formula  space group  system  method  remark  result
the reaction HCl* + O* → OH* + Cl* on Si-terminated ZrSi2(021) (axes c < a < b)  -  -  rev-vdW-DF2  not checked against measurements  reaction energy with each species adsorbed separately -1.39 eV
beta-gallium sesquioxide  -  hafnium-vacancy pair (Hf_Ga–V_Ga), 4-fold O-coordinated Ga site (mean distance 1.84 Å) and 4-fold O-coordinated Ga site (mean distance 1.84 Å), total magnetic moment 2 μB for q = +2 and 1 μB for q = +1  HISS  one charge is never the lowest (negative U); the pair isn't bound at some charges; such values missed their lab check  vertical emission energy for radiative electron capture at charge state +2 0.82 eV; vertical excitation energy from the defect level to the CBM, initial charge state +1 5.29 eV
MoOCl4* + SiI3* → MoOCl3* + SiClI3* on Si-terminated h-MoSi2(10-11)  -  -  r2SCAN+rVV10//rev-vdW-DF2  the same calculation in rev-vdW-DF2 missed its lab check; the surface itself rearranges; an adsorbate has partly split; the path may rise further; only an estimate, as no saddle converged; further bonds break past the saddle  activation energy relative to the separately adsorbed reactants 2.16 eV
CH3CH(a) → CH3(a) + CH(a), RuAl(110), Al/Ru termination  -  -  rev-vdW-DF2  this method missed its lab check  activation barrier relative to the adsorbed reactant 0.99 eV
hafnium zirconate  Pc  scandium-yttrium pair (Sc_Hf–Y_Zr), polar orthorhombic phase, Hf and Zr in alternate (001) planes, charge -1, spin 1/2, about C1 symmetry, nucleus: O with 1 Hf at 2.04 Å, 1 Sc at 2.16 Å and 1 Zr at 2.16 Å, 2.73 Å from the atom with the most spin  PBEsol on HSE06 geometries  this charge is never the stable one  isotropic ¹⁷O hyperfine constant A_iso -6.38 MHz; ¹⁷O anisotropic hfi parameter (A∥ − a)/2 -13.3 MHz; Voronoi spin population of the atom 0.086 electrons
rutile germanium(IV) oxide  -  gallium-vacancy pair (Ga_Ge–V_O), lowest-energy configuration for each charge state  DD-r2SCAN  not checked against measurements  lowest of the three principal elastic dipole components, charge +1, Fermi level pinned to the VBM (positive = lattice dilation) -0.9 eV; second-largest principal value of the elastic dipole tensor P_ij at q = +1 with the Fermi level at the valence band edge (positive sign for expansion) 8.8 eV; largest principal value of the elastic dipole tensor in charge state +1 with the Fermi level at the VBM (positive for lattice expansion) 12.8 eV
dititanium nitride  P4_2/mnm  vacancy-assisted hafnium migration, substitutional on the Ti site, paired with V_Ti  RPBE on r2SCAN geometries  not checked against measurements  E_b(solute–vacancy), with E_b > 0 for attraction 0.17 eV
ferroelectric orthorhombic (Pca2_1) ZrO2 with 1.56% uncompensated oxygen vacancies (per O site)  -  (111) film at +2% biaxial strain (Zr32O63 cell), homogeneous reversal with exchange of polar and spacer layer roles  HSE06 on r2SCAN+rVV10 geometries  not checked against measurements  energy barrier for polarization reversal 28.1 meV per formula unit
F_i defect in amorphous Ga-Zn oxide, cation ratio Ga:Zn = 2:1  -  charge -1, as a fluoride ion, with F bonded to Zn at 2.01 Å, Ga at 2.07 Å, Zn at 2.20 Å  r2SCAN  a learned potential made the glass  ω_max of the defect (harmonic, host fixed) 376 1/cm; Bader charge of that F -0.80 e
amorphous indium gallium oxide with an atomic In:Ga ratio of 3:1  -  In atom (bonded to 6 O; 3.40 Å from the defect) at an O vacancy holding one H (charge +1; as H on metal; the missing O was bonded to 4 In; nearest metals In at 2.0 Å, In at 2.2 Å, In at 2.4 Å, In at 2.6 Å and In at 3.3 Å)  r2SCAN  not checked against measurements; a learned potential made the glass; without the cell's charged background, about 0.2 eV higher per unit of positive charge; with the core hole its sign may differ  In 1s BE shift (initial state only) vs. mean In BE of the defect-free film 0.06 eV; initial-state ΔBE(In 1s) vs. the same atom without the defect 0.03 eV
Al(CH3CH(CH2)CH3)(CH2CHCH2)(ad) dissociation to Al(CH3CH(CH2)CH3)(ad) + CH2CHCH2(ad) over Ni2Al3(10-11) with Al termination  -  -  r2SCAN+rVV10//rev-vdW-DF2  this method puts whole depositions too far uphill  reaction energy with each species adsorbed separately -0.59 eV
(111)-oriented aluminum with 10.9 × 10¹⁴ fluorine atoms/cm² added to its bare surface  -  recoil ejection of AlF from the surface, 4.375 eV outward recoil normal to the surface applied to all of AlF including shared ligands, one trajectory, 6 Al-Al and 1 F-Al bonds to the surface, Al 4.28 Å below the highest atom, A = 0.83 nm², T = 0 K  r2SCAN molecular dynamics  -  rise in potential energy 13.76 fs into the simulation 0.69 eV; rise in potential energy 28.19 fs into the simulation 1.50 eV; rise in potential energy 44.61 fs into the simulation 2.12 eV; rise in potential energy 70.34 fs into the simulation 2.80 eV; rise in potential energy 119.37 fs into the simulation 3.15 eV; rise in potential energy 168.41 fs into the simulation 3.00 eV
tungsten mononitride  Pm-3m  Pd_i migration  PBEsol on r2SCAN geometries  not checked against measurements  3D migration barrier 4.28 eV; highest saddle-point energy along the Pd diffusion path relative to bulk Pd 7.73 eV; E_int − E_min, with E_int for the true interstitial and E_min for the lowest-energy form, on a host site 0.76 eV; migration barrier for purely interstitial diffusion, without occupying a host lattice site 3.52 eV
short-circuited TiN(111)/wz-Al0.67Sc0.33N(0001)/TiN(111) heterostructure with each electrode terminated by its Ti plane  -  film 8 cation planes thick, ordered alloy, zigzag chains of the rarer cation, NaCl-structure TiN coherently strained to the film, abrupt single-domain model, Nb-substituted first metal plane of the top electrode, P toward the top interface  LDA on r2SCAN+rVV10 geometries  the same calculation in HSE06 missed its lab check; the electrode is strained by up to 5.6%  electron Schottky barrier height with polarization pointing away from the interface 0.49 eV; electron barrier height for polarization directed toward the interface 1.34 eV; hole SBH at the interface on the tail side of the polarization vector 2.35 eV; hole barrier height for polarization directed toward the interface 1.50 eV
S vacancy near the interface of an amorphous HfO2 layer on a MoS2 monolayer  -  1.5 Å into the monolayer MoS2 from interface 2, total charge +1, reaction: H in the S vacancy → the vacancy + H on a nearby anion  HSE06+D3(BJ)  one path at one site in one model; not checked against measurements  forward reaction barrier 1.71 eV
bare m-ZrO2(-111)  -  reaction TiCl4 → TiCl3* + Cl* (dissociative adsorption), 1.33 nm² surface cell  HSE06-D3(BJ)//r2SCAN+rVV10  r2SCAN+rVV10 missed its lab check on barriers  E_a (from the adsorbed state) 0.28 eV; relative energy of the TS (separated reactants = 0) -3.11 eV; E_a,rev 0.27 eV
tetragonal SrTiO3  I4/mcm  Co on Ti's site, charge -2, spin 3/2, about Ci symmetry, nucleus: Co with 6 O at 2.05 Å, part of the defect and with the most spin  HSE06  transition-metal guests' couplings missed their lab check; some of the distortion may be the host's own; the orbital term is left out, and may be large  smallest-magnitude principal value of the ⁵⁹Co hyperfine tensor -109 MHz; cobalt-59 hyperfine coupling tensor eigenvalue with the second-largest absolute value -182 MHz; ⁵⁹Co A-tensor principal component (largest in magnitude) -219 MHz; cobalt-59 Fermi contact coupling due to core polarisation -233 MHz
gaseous SiBr  -  name: bromosilylidyne radical  binary-encounter-Bethe (BEB) theory on G0W0 levels//ωB97X-D3(BJ)  not checked against measurements  Maxwellian EII rate coefficient at kT_e = 2 eV 6.9e-16 m³/s; Maxwellian EII rate coefficient at kT_e = 3 eV 4e-15 m³/s; Maxwellian EII rate coefficient at kT_e = 5 eV 1.9e-14 m³/s; Maxwellian EII rate coefficient at kT_e = 10 eV 7.9e-14 m³/s
elemental silicon-I  -  substitutional technetium, net spin moment: 1 μB for charge 0, 0 μB for charge -1  HSE06  such values missed their lab check  emission FWHM at 0 K for electron capture in charge state 0 0.12 eV; emission FWHM at 0 K for hole capture in charge state -1 0.12 eV
CH3CH2CH2 on the (001) face of Al/Cu-terminated η2-CuAl in the b < c < a setting  -  -  rev-vdW-DF2  -  shortest adsorbate-to-substrate C–Al bond distance 2.01 Å; longest intra-adsorbate C-C bond length 1.53 Å
Bi_1 on clean InP(110)  -  no reaction with the surface  r2SCAN+rVV10  this method missed its lab check  adatom binding energy E_b, free-atom reference (positive = bound) 1.86 eV
O on N's site beside O on N's site in free-standing monolayer h-BN  -  -  r2SCAN+rVV10  -  most stable charge state for E_F at midgap 0.00 e
pristine cobalt (0001) substrate  -  Ge atom (bonded to 4 Co of the surface) of reacted GeCl4 (split into Ge (on Co) and 4 × Cl (on Co)), surface coverage 1.19 nm⁻²  r2SCAN on r2SCAN+rVV10 geometries  other products may be lower  ground-state QTAIM charge of Ge 0.25 e; Bader charge on core-ionised Ge, counting the hole's positive charge -0.06 e; ground-state spin moment localized on Ge -0.23 μ_B; Ge local magnetic moment (spin part, with core hole) -0.08 μ_B; ΔN_Bader of the adsorbate (core-hole state minus ground state, overestimates charge transfer) 1.29
zirconium  P6_3/mmc  Mn replacing Zr at the I_2 fault, (0001) plane,  RPBE on r2SCAN geometries  not checked against measurements  segregation energy at the site closest to the fault plane (negative = bound) -0.012 eV; segregation energy at the lowest-energy site near the fault (negative = bound) -0.087 eV
(0001) slab in vacuum with 7 cation layers cleaved from bulk wurtzite ZnO (space group P6_3mc)  -  2×2 cell, 2 OH⁻ on the positive face and 2 H⁺ on the negative face, 1 Be substituting Zn per 36 Å² cell, dopants in the outermost cation layer of the positive face  LDA on r2SCAN+rVV10 geometries  the same calculation in r2SCAN+rVV10 missed its lab check  segregation energy of beryllium relative to the middle of the film, negative if favourable -0.150 eV per Be
interstitial O at the interface between SiO2 and Si0.75Ge0.25(110) strained to the Si lattice  -  0.3 Å into the amorphous SiO2 from interface 1, bonded to 2 Si at charge 0, Fermi level at the VBM of Si0.75Ge0.25, against O2 molecules  r2SCAN  one site in one model; the defect moves or rebonds away from this site; not checked against measurements  E^f (q = 0) -3.51 eV
an O vacancy with added 2 H near the interface of amorphous La2O3 on amorphous HfO2  -  0.5 Å into the amorphous HfO2 from interface 1  r2SCAN  one site in one model; a lower structure may be missing; the passivant doesn't stay bonded at the defect; includes a wider rearrangement of the stack; its depth differs with its charge; not checked against measurements  total detachment energy of 2 H to free atoms, Fermi level at the valence band edge of amorphous La2O3 8.77 eV
second transition state in the aqueous oxidation of the Si-Ge bond of SiH3-GeH3 (a cluster model of SiGe) by H2O2 with NH3  -  3 further explicit waters, etchant at 1 mol/L, its parts already together, multistep oxidation; at this point: Ge-O forms, Si-Ge breaks, O-O breaks and H transfer  ωB97M-V/SMD//B3LYP-D4  -  Wiberg bond order between the central Si and the leaving Ge 0.62; IAO charge on the central Si atom 0.74 e; IAO charge on the leaving Ge 0.05 e
Al2O3 on (0001) 4H-SiC  -  O atom (bonded to 3 Al at 1.80 to 1.95 Å; 4.8 Å from the defect's centre; 4.0 Å into the amorphous Al2O3 from the interface at the C face (000-1) of 4H-SiC) at an O vacancy (charge -1; spin moment 1 μB; 1.8 Å into the amorphous Al2O3 from the interface at the C face (000-1) of 4H-SiC) in a stack  PBEsol ΔSCF on HSE06 geometries  atoms' shifts narrowly missed their lab check; one small model of the interface  O 1s initial-state shift referenced to the same atom without the defect -0.19 eV; ΔE_B^final(O 1s), screening term only, vs. the same atom without the defect 0.02 eV
reaction Rh(acac)(cod)* + O* → Rh(cod)* + CH3C(O)2CHC(CH3)O* on Rh(111) precovered with 7.6 O per nm²  -  1.57 nm² cell, acac: acetylacetonate, cod: 1,5-cyclooctadiene  harmonic transition-state theory on RPBE//rev-vdW-DF2  the layer rearranges into a higher form than its reference, and a lower one may exist; the layer has a lower arrangement that the search missed; the barrier may be too high, as the path starts above the reactants' lowest state; the search may have missed a lower arrangement of the layer; the barrier may be too low, as DFT didn't follow the whole path; DFT didn't follow the whole path; may be too fast, as any rise to the separated fragments isn't counted  log₁₀(k_1/s⁻¹), forward step, per site with θ = 1 for each adsorbed reactant, T = 200 °C -10.4; log₁₀(k_1/s⁻¹), forward step, per site with θ = 1 for each adsorbed reactant, T = 300 °C -6.5; log₁₀(k_1/s⁻¹), forward step, per site with θ = 1 for each adsorbed reactant, T = 400 °C -3.8
zinc-blende GaAs  F-43m  C on As's site next to Ga on As's site, in its lowest form at each charge  DD-r2SCAN  the spin is unsure  relaxation volume for q = +1, E_F at the VBM -17.1 Å3; relaxation volume of the defect with charge +1, electron chemical potential at the CBM 1.1 Å3; lowest (most negative or least positive) strain derivative of the formation energy among defect orientations, (001) biaxial tension, charge state +1, Fermi level at the valence band maximum 56 meV/%; largest (most positive) strain derivative of the formation energy among defect orientations, (001) biaxial tension, charge state +1, Fermi level at the valence band maximum 109 meV/%; minimum ∂E_form/∂ε over orientations, uniaxial tension along [110] with lateral relaxation, charge state +1, Fermi level at E_v -21 meV/%; max. dE_f/dε over orientations (uniaxial stress ∥ [110], tensile ε > 0, q = +1, E_F = E_VBM) 76 meV/%
pristine tantalum (110) substrate  -  surface Ta atom (bonded to 10 Ta, and to 2 C of the adsorbate; 0.1 Å above the adsorbate-free surface's top heavy atom; one of 2 alike) beside intact adsorbed pyridine, surface coverage 0.81 nm⁻²  RPBE ΔSCF on r2SCAN+rVV10 geometries  its lab check passed, but had no case like this  Ta 4f7/2 BE (vs. E_F, one-point calibration to experiment) 22.04 eV; Ta 4f7/2 binding energy shift relative to the substrate peak 0.47 eV